{"formula": "Al3In4P5Sb2", "sg": "Cm, No. 8", "case": "neutral aluminum vacancy (site 3 of 3), periodic cell with 42 atoms", "xc": "DFT (r2SCAN)", "average outward movement of the atoms coordinating the defect site [Å]": -0.239, "largest atomic shift in the host crystal [Å]": 0.402}
{"formula": "In6Ag2Au5Sb2", "sg": "P1, No. 1", "case": "neutral gold vacancy (site 4 of 5), periodic cell with 30 atoms", "xc": "DFT (PBEsol)", "average outward movement of the atoms coordinating the defect site [Å]": -0.218, "largest atomic shift in the host crystal [Å]": 0.758}
{"formula": "ZrVRh6", "sg": "P4/mmm", "case": "neutral Zr vacancy, 32-atom cell", "xc": "DFT (r2SCAN)", "average outward movement of the atoms coordinating the defect site [Å]": -0.057, "largest atomic shift in the host crystal [Å]": 0.121}
{"formula": "Ta4NbV3C4", "sg": "P3m1", "case": "neutral C vacancy (next to 3 Nb and 3 Ta), 48-atom cell", "xc": "DFT (r2SCAN)", "average outward movement of the atoms coordinating the defect site [Å]": 0.015, "largest atomic shift in the host crystal [Å]": 0.019}
{"formula": "Sr2AgGa", "sg": "P4/mmm", "case": "neutral Ga vacancy, 32-atom cell", "xc": "DFT (r2SCAN)", "average outward movement of the atoms coordinating the defect site [Å]": 0.029, "largest atomic shift in the host crystal [Å]": 0.037}
{"formula": "Y8PSe4S3", "sg": "R-3m, No. 166", "case": "neutral yttrium vacancy (next to 3 S and 3 Se), periodic cell with 32 atoms", "xc": "DFT (r2SCAN)", "average outward movement of the atoms coordinating the defect site [Å]": 0.027, "largest atomic shift in the host crystal [Å]": 0.132}
{"formula": "dizinc titanate (Zn2TiO4)", "sg": "Imma, No. 74", "case": "neutral zinc vacancy (4-fold site), periodic cell with 28 atoms", "xc": "DFT (r2SCAN)", "average outward movement of the atoms coordinating the defect site [Å]": 0.099, "largest atomic shift in the host crystal [Å]": 0.111}
{"formula": "ordered In0.375Ga0.5Al0.125Sb", "sg": "Cm, No. 8", "case": "neutral aluminum-on-antimony antisite (site 7 of 8), periodic cell with 48 atoms", "xc": "DFT (r2SCAN)", "average outward movement of the atoms coordinating the defect site [Å]": -0.127, "largest atomic shift in the host crystal [Å]": 0.186}
{"formula": "ordered SnSi2.5Ge2.5C", "sg": "P1, No. 1", "case": "neutral germanium-on-tin antisite (next to 4 Ge), periodic cell with 28 atoms", "xc": "DFT (r2SCAN)", "average outward movement of the atoms coordinating the defect site [Å]": -0.142, "largest atomic shift in the host crystal [Å]": 0.170}
{"formula": "FeNiSnO4", "sg": "Imma", "case": "neutral Ni-on-Sn antisite, 28-atom cell", "xc": "DFT (r2SCAN)", "average outward movement of the atoms coordinating the defect site [Å]": 0.028, "largest atomic shift in the host crystal [Å]": 0.209}
{"formula": "Ga2Zn6Mg", "sg": "Immm, No. 71", "case": "neutral gallium vacancy, periodic cell with 27 atoms", "xc": "DFT (r2SCAN)", "average outward movement of the atoms coordinating the defect site [Å]": -0.084, "largest atomic shift in the host crystal [Å]": 0.213}
{"formula": "ordered Mg0.5Cd0.5Se0.75Te0.25", "sg": "Cm, No. 8", "case": "neutral cadmium-on-magnesium antisite (site 1 of 2), periodic cell with 32 atoms", "xc": "hybrid DFT (HSE06)", "average outward movement of the atoms coordinating the defect site [Å]": 0.062, "largest atomic shift in the host crystal [Å]": 0.070}
{"formula": "MgPt6Al", "sg": "P4/mmm", "case": "neutral Pt vacancy (next to 4 Al and 8 Pt), 32-atom cell", "xc": "DFT (r2SCAN)", "average outward movement of the atoms coordinating the defect site [Å]": -0.069, "largest atomic shift in the host crystal [Å]": 0.092}
{"formula": "Pt4S6SeTe", "sg": "P3m1", "case": "neutral Pt vacancy (site 4 of 4), 36-atom cell", "xc": "r2SCAN+D3(BJ)", "average outward movement of the atoms coordinating the defect site [Å]": 0.083, "largest atomic shift in the host crystal [Å]": 0.280}
{"formula": "Pt5Se8Te2", "sg": "P-3m1", "case": "neutral Se vacancy (site 4 of 4), 45-atom cell", "xc": "r2SCAN+D3(BJ)", "average outward movement of the atoms coordinating the defect site [Å]": 0.000, "largest atomic shift in the host crystal [Å]": 0.145}
{"formula": "RuCaBa2O6", "sg": "I4/m, No. 87", "case": "neutral calcium-on-barium antisite, periodic cell with 30 atoms", "xc": "DFT (PBEsol)", "remark": "not the ground state", "average outward movement of the atoms coordinating the defect site [Å]": -0.033, "largest atomic shift in the host crystal [Å]": 0.497}
{"formula": "Pt2SnHfS8", "sg": "P1, No. 1", "case": "neutral sulfur-on-platinum antisite (site 2 of 2), periodic cell with 24 atoms", "xc": "r2SCAN+D3(BJ)", "average outward movement of the atoms coordinating the defect site [Å]": 0.081, "largest atomic shift in the host crystal [Å]": 0.174}
{"formula": "MnAu3", "sg": "Fmmm", "case": "neutral Mn-on-Au antisite (site 3 of 3), 32-atom cell", "xc": "DFT (PBEsol)", "average outward movement of the atoms coordinating the defect site [Å]": -0.035, "largest atomic shift in the host crystal [Å]": 0.080}
{"formula": "ordered Zr0.75Ti0.25N", "sg": "Cmmm, No. 65", "case": "neutral titanium vacancy, periodic cell with 32 atoms", "xc": "DFT (r2SCAN)", "average outward movement of the atoms coordinating the defect site [Å]": 0.147, "largest atomic shift in the host crystal [Å]": 0.148}
{"formula": "W3NbSi8", "sg": "P4/mmm, No. 123", "case": "neutral tungsten vacancy (site 2 of 2), periodic cell with 48 atoms", "xc": "DFT (r2SCAN)", "average outward movement of the atoms coordinating the defect site [Å]": -0.042, "largest atomic shift in the host crystal [Å]": 0.052}
{"formula": "CaP2O4H4", "sg": "C2/c, No. 15", "case": "neutral phosphorus vacancy, periodic cell with 44 atoms", "xc": "r2SCAN+D3(BJ)", "average outward movement of the atoms coordinating the defect site [Å]": -0.728, "largest atomic shift in the host crystal [Å]": 2.026}
{"formula": "MoPd12Au3", "sg": "P4/mmm", "case": "neutral Pd vacancy (site 5 of 5), 32-atom cell", "xc": "DFT (r2SCAN)", "average outward movement of the atoms coordinating the defect site [Å]": -0.036, "largest atomic shift in the host crystal [Å]": 0.085}
{"formula": "Sr2NiSi3", "sg": "Pmm2", "case": "neutral Si-on-Ni antisite, 24-atom cell", "xc": "DFT (r2SCAN)", "average outward movement of the atoms coordinating the defect site [Å]": 0.107, "largest atomic shift in the host crystal [Å]": 0.147}
{"formula": "MoNb6TaC4", "sg": "P3m1, No. 156", "case": "neutral molybdenum vacancy, periodic cell with 48 atoms", "xc": "DFT (r2SCAN)", "average outward movement of the atoms coordinating the defect site [Å]": 0.040, "largest atomic shift in the host crystal [Å]": 0.095}
{"formula": "PtCo3Sc2", "sg": "R-3m, No. 166", "case": "neutral scandium vacancy, periodic cell with 24 atoms", "xc": "DFT (PBEsol)", "average outward movement of the atoms coordinating the defect site [Å]": -0.041, "largest atomic shift in the host crystal [Å]": 0.415}
{"formula": "SnHfPb2O6", "sg": "R3, No. 146", "case": "neutral hafnium-on-lead antisite (site 1 of 2), periodic cell with 30 atoms", "xc": "hybrid DFT (HSE06)", "average outward movement of the atoms coordinating the defect site [Å]": -0.497, "largest atomic shift in the host crystal [Å]": 1.135}
{"formula": "Ca2MgSbBi", "sg": "Cmc21, No. 36", "case": "neutral magnesium vacancy, periodic cell with 30 atoms", "xc": "DFT (r2SCAN)", "average outward movement of the atoms coordinating the defect site [Å]": -0.022, "largest atomic shift in the host crystal [Å]": 0.304}
{"formula": "CoRuMoTi3", "sg": "P4mm, No. 99", "case": "neutral ruthenium vacancy, periodic cell with 24 atoms", "xc": "DFT (r2SCAN)", "average outward movement of the atoms coordinating the defect site [Å]": -0.007, "largest atomic shift in the host crystal [Å]": 0.043}
{"formula": "Al2FeLaO6", "sg": "R3, No. 146", "case": "neutral iron-on-aluminum antisite (site 2 of 2), periodic cell with 40 atoms", "xc": "DFT (r2SCAN)", "remark": "not the ground state", "average outward movement of the atoms coordinating the defect site [Å]": 0.076, "largest atomic shift in the host crystal [Å]": 0.099}
{"formula": "Al6CuTi", "sg": "P4/mmm, No. 123", "case": "neutral titanium-on-copper antisite, periodic cell with 32 atoms", "xc": "DFT (r2SCAN)", "average outward movement of the atoms coordinating the defect site [Å]": 0.032, "largest atomic shift in the host crystal [Å]": 0.111}
{"formula": "CuPtW", "sg": "P4/nmm, No. 129", "case": "neutral platinum vacancy, periodic cell with 54 atoms", "xc": "DFT (r2SCAN)", "average outward movement of the atoms coordinating the defect site [Å]": -0.056, "largest atomic shift in the host crystal [Å]": 0.064}
{"formula": "MoTi3Si4", "sg": "Pm, No. 6", "case": "neutral titanium-on-molybdenum antisite, periodic cell with 32 atoms", "xc": "DFT (r2SCAN)", "average outward movement of the atoms coordinating the defect site [Å]": 0.001, "largest atomic shift in the host crystal [Å]": 0.036}